{"compound": "K₃WS₄", "space_group": "I4̄3m, cubic", "system": "point defect V(K)⁰, 32-atom cell, from the pure elements", "method": "SevenNet-0 (machine-learned potential)", "formation energy [eV]": 1.10}
{"compound": "TiPt₃SSe₇", "space_group": "Cm, monoclinic", "system": "point defect V(Pt)⁰ (site 1 of 3), 24-atom cell, from the pure elements", "method": "SevenNet-0+D3(BJ) (machine-learned potential)", "formation energy [eV]": 2.18}
{"compound": "Sr2RhNi3Sb4", "space_group": "P-4m2", "system": "neutral Ni vacancy (5-fold site), 30-atom cell, from the pure elements", "method": "HSE06 hybrid DFT", "remark": "doubtful: it includes the strain energy of another functional's geometry", "formation energy [eV]": 0.54}
{"compound": "MgH₄O₂At₂", "space_group": "C2/m, monoclinic", "system": "point defect V(O)⁰, 36-atom cell, from the pure elements", "method": "r2SCAN meta-GGA", "formation energy [eV]": 3.67}
{"compound": "RbYIn₂Cl₆", "space_group": "R3, rhombohedral", "system": "point defect Yᵢ⁰, 30-atom cell, from the pure elements", "method": "AM05", "remark": "doubtful: it includes the strain energy of another functional's geometry", "formation energy [eV]": 0.37}
{"compound": "RbMnSe₂", "space_group": "I4̄m2, tetragonal", "system": "point defect V(Mn)⁰, 36-atom cell, from the pure elements", "method": "DFT (PBEsol)", "formation energy [eV]": 1.40}
{"compound": "Mg₇ZnO₈", "space_group": "P4/mmm, tetragonal", "system": "point defect V(O)⁰ (site 1 of 4), 32-atom cell, from the pure elements", "method": "PBEsol+D3(BJ)", "remark": "doubtful: it includes the strain energy of another functional's geometry", "formation energy [eV]": 6.33}
{"compound": "Cd3S2Te", "space_group": "P3m1", "system": "neutral S vacancy (site 1 of 2), 24-atom cell, from the pure elements", "method": "r2SCAN meta-GGA", "formation energy [eV]": 3.04}
{"compound": "Ga2BAs3", "space_group": "I-4m2", "system": "neutral Ga vacancy, 54-atom cell, from the pure elements", "method": "HSE06 hybrid DFT", "remark": "doubtful: it includes the strain energy of another functional's geometry", "formation energy [eV]": 2.95}
{"compound": "In7GaSe5S3", "space_group": "P3m1", "system": "neutral Se vacancy (site 2 of 5), 48-atom cell, from the pure elements", "method": "SevenNet-l3i5+D3(BJ) (machine-learned potential)", "formation energy [eV]": 1.90}
{"compound": "La₂Te₅", "space_group": "Cmcm, orthorhombic", "system": "point defect V(Te)⁰ (site 2 of 5), 28-atom cell, La-rich", "method": "r2SCAN+SOC", "remark": "doubtful: it includes the strain energy of another functional's geometry", "formation energy [eV]": 1.24}
{"compound": "Y2Pt3AgGe4", "space_group": "P-4m2", "system": "neutral Y-on-Pt antisite (5-fold site), 30-atom cell, from the pure elements", "method": "rMS-RPBEl", "remark": "doubtful: it includes the strain energy of another functional's geometry", "formation energy [eV]": 3.36}